Experimentally, Sb2Se3 (Pnma) has a band gap of 1.2 eV (300 K).
Q: What does HSE06@PBE give for diantimony triselenide (space group Pnma)?
A: The theoretical band gap is 1.19 eV.

Q: What does DFT (LDA) give for the (10-10) surface of YGaPb (space group P-62m) (13.3 Å film) (remark: doubtful: it includes the strain energy of another functional's geometry)?
A: The surface energy is 0.97 J/m².

Task: estimate the PET-OMAD-S (machine-learned potential) result for HfWO<sub>4</sub> (space group P-1).
Answer: volume 10.8 Å³ per atom

Task: estimate the DFT-PBE result for Ca<sub>2</sub>WN<sub>2</sub> (space group C2/m).
Answer: density of states within about 0.2 eV of the Fermi level 0.412 states/eV per atom

In experiments on bulk AlAs (phase not stated), the band gap is 2.23 eV (4 K, indirect).
Task: estimate the DFT-HSE06 result for a (11-20) slab of WZ aluminium arsenide (6.0 Å film).
Answer: theoretical band gap 1.63 eV

Task: estimate the MACE-MPA-0 (machine-learned potential) result for BiSi2NbO8 (space group I-4m2).
Answer: volume 12.0 Å³ per atom

Task: estimate the SCAN result for MgCdGe2As4 (space group I-4).
Answer: volume 24.8 Å³ per atom

Task: estimate the DFT-r2SCAN result for a (100) slab of KAgSb<sub>2</sub>S<sub>4</sub> (space group C2) (17.1 Å film).
Answer: electron affinity 3.64 eV

Experiment gives CrSi (P213) a work function of 3.47 eV (298 K).
Q: What does DFT-PBE give for a (001) slab of B20 chromium monosilicide (4.6 Å film) (remark: doubtful)?
A: The work function is 4.61 eV.

Task: estimate the PET-OMat-S (machine-learned potential) result for a (100) slab of WMoGe<sub>2</sub>Si<sub>2</sub> (space group C2/m) (16.0 Å film).
Answer: surface energy 1.62 J/m²

Task: estimate the SevenNet-0 (machine-learned potential) result for a (111) slab of L12 LaPd<sub>3</sub> (space group Pm-3m) (12.2 Å film).
Answer: surface energy 0.92 J/m²

Q: What does RPBE give for the (0001) surface of In2S3 (space group R-3c) (8.8 Å film)?
A: The electron affinity is 4.87 eV.